At the r²SCAN level, La2PdZnSb2O2 (space group P-4m2, No. 115) shows a density of 7.095 g/cm³, a mean NN distance of 2.546 Å, a lattice parameter a of 4.105 Å, a lattice parameter c of 10.07 Å and a mean Sb-site bond distance (CN = 4) of 2.711 Å. According to LAK, MgRu2P (space group Cmcm) has a density of states within about 0.2 eV of the Fermi energy of 0.405 states/eV per atom. At the PBEsol level, PtF3 (space group P321) shows a mean atomic volume of 15.7 Å3/atom. At the HSE06 level, Al5Ga2P6As (space group R3m, No. 160) (under 3 GPa) shows a ΔV/V_0 of -3.147 %. According to AM05, Ni7Si (space group Fm-3m) has a calculated E_gap of 0.00 eV. At the MACE-MPA-0+D3(BJ) (machine-learned potential) level, Hf2SiGeO8 (space group I-4m2) shows a formation energy per atom of -3.13 eV/atom. At the HSE06 level, IrIn2 (space group Fddd) shows a calculated E_gap of 0.00 eV. At the r²SCAN level, BaCo2Ga5 (space group Immm, No. 71) shows a formation energy per atom of -0.31 eV/atom. At the BLYP level, elpasolite Cs2NaYBr6 (space group Fm-3m, No. 225) ((001) biaxial strain, ε = -0.8%) (remark: doubtful) shows a hole effective mass (harmonic mean over directions) of 1.504 m_e. According to N12, ZrTiNi2Si2 (space group P-4m2) (on the lattice of ZrTiPt2Si2) has an elastic-constant Debye temperature T_D of 443.1 K. According to PBEsol, Pt5CuAl4 (space group P4/mmm, No. 123) has a formation energy per atom of -0.85 eV/atom. According to LAK, CrRh (space group Pmma, No. 51) (applied [010]–[001] shear of +5.4%) has a density of states within about 0.2 eV of the Fermi energy of 1.062 states/eV per atom and a mean Fermi velocity ⟨v_F⟩ of 3.405 10⁵ m/s.